Q: What does DFT (r2SCAN) give for Al migration by the vacancy mechanism in TiB2 (space group P6/mmm) (on Ti's site, paired with a vacancy of Ti, rich limits set by the pure elements or spontaneous vacancies, ignoring other compounds) (remark: this method missed its lab check; may not be converged with the cell's size; diffusion in real samples may be far faster)?
A: The activation energy of diffusion with equilibrium vacancies, Ti-rich is 10.76 eV and the activation energy of diffusion with equilibrium vacancies, B-rich is 7.39 eV.

Q: What does ωB97M-V/SMD//B3LYP-D4 with no outer waters give for ligand substitution in aqueous medium according to [Pb(NO₃)(H₂O)₄]⁺ + NO₃⁻ → [Pb(NO₃)₂(H₂O)₂] + 2 H₂O (ligand, in any protonation state: nitrate) (remark: this method missed its lab check; the method's mean absolute error on like measurements is 8.1 log units; a structure keeps a stray imaginary mode)?
A: The log10 K_assoc at T = 25 °C is 4.8 and the ΔrG° at 25 °C is -27.5 kJ/mol.

Q: What does HSE06-D3(BJ)//r2SCAN+rVV10 give for the reaction O-H* + HfCl4 → O-HfCl3* + HCl (first ligand exchange) on Ge(100)-(2×1), with one OH and one H on each dimer, and every OH on the same side of the row (1.28 nm² cell) (remark: not checked against measurements)?
A: The adsorption energy before reaction (negative if bound) is -1.77 eV, the reaction energy after desorption of the gaseous product, relative to the separated reactants is -0.82 eV, the reaction energy from separated reactants to adsorbed products, before desorption is -0.94 eV and the energy cost of desorbing the gaseous product from the surface is 0.12 eV.

Q: What does r2SCAN-D4//ωB97X-D3(BJ) give for the gas-phase dissociation HfClBr2 → HfClBr + Br (remark: not checked against measurements)?
A: The bond dissociation energy at 0 K is 4.74 eV.

Task: estimate the hybrid DFT (HSE06) result for an Si atom at an interstitial site inside a suspended 2H-MoTe₂ monolayer (remark: such sites, shapes and spins missed their lab check).
Answer: overall spin moment when the charge is -1 1 μB, nearest-neighbour Si–Mo distance in charge state -1 2.36 Å and Bader net charge on silicon in charge state -1 0.82 e

Task: estimate the binary-encounter-Bethe (BEB) theory on Hartree-Fock orbitals with an ωB97M-V threshold result for gaseous AlH2(nBu) (name: butyldihydridoaluminium) (remark: not checked against measurements).
Answer: Maxwellian electron-impact ionization rate coefficient at Te = 2 eV 3.3e-16 m³/s, Maxwellian electron-impact ionization rate coefficient at Te = 3 eV 2.8e-15 m³/s, Maxwellian electron-impact ionization rate coefficient at Te = 5 eV 1.9e-14 m³/s and Maxwellian electron-impact ionization rate coefficient at Te = 10 eV 1e-13 m³/s

Q: What does CCSD(T)//ωB97X-D3(BJ) give for the gas-phase dissociation Si(OMe) → Si + OCH3 (remark: not checked against measurements)?
A: The bond dissociation energy at 0 K is 4.55 eV.

Q: What does ωB97M-V//ωB97X-D3(BJ) give for the gas-phase dissociation Ti(vinyl)Cl3⁺ (rearranged) → TiCl3 + C2H3⁺ (remark: not checked against measurements; unsure, as CCSD(T) disagrees)?
A: The D(0 K) is 2.08 eV.

Task: estimate the HSE06-D3(BJ)//r2SCAN+rVV10 result for MoO2Cl2 adsorbed on a full inhibitor layer of (dimethylamino)trimethylsilane (bound by SiMe3(NMe2) + H* → SiC3H9* + C2H7N; 2.7 per nm²) on amorphous Al₂O₃ surface with an OH density of 7.2 nm⁻² (1.11 nm² surface unit cell) (remark: not checked against measurements; one patch of a glass that a learned potential made; the slab has a lower form).
Answer: molecular adsorption energy (negative if bound) -0.85 eV

Q: What does scalar-relativistic Hartree-Fock give for an isolated system of one neutral aluminum atom and one neutral arsenic atom (lowest-energy state found, with respect to the isolated atoms) (remark: not checked against measurements)?
A: The pair potential V(r) at r = 1.1 Å is 48.43 eV, the pair potential V(r) at r = 1.2 Å is 33.44 eV, the pair potential V(r) at r = 1.3 Å is 23.14 eV, the pair potential V(r) at r = 1.4 Å is 15.81 eV, the pair potential V(r) at r = 1.5 Å is 10.58 eV and the pair potential V(r) at r = 1.6 Å is 6.914 eV.

Task: estimate the HISS result for nitrogen substituting for oxygen in amorphous indium gallium zinc oxide (In:Ga:Zn = 2:1:1) (at an O site with original Zn–O bonds of 1.92 and 2.02 Å and In–O bonds of 2.09 and 2.15 Å, EF at the CBM, referenced to ½N₂ and ½O₂) (remark: a learned potential made the glass; not checked against measurements, and a related check on crystals missed; one site in one model).
Answer: E_f (q = +1) 6.07 eV and E_f (q = -1) 3.45 eV

Task: estimate the ωB97X-D3(BJ) result for the gas-phase reaction Hf(CH3O)3Cp + C6H5OH → Hf(OC6H5)(CH3O)3 + CpH (second reactant: a molecular model of a phenolic hydroxyl; surface modeled: an oxidised carbon mask, or a resist).
Answer: activation entropy at 298 K and 1 bar relative to the separated reactants on the singlet surface -194.0 J/(mol K) and ΔZPE‡ (singlet, relative to separated reactants) -11.6 kJ/mol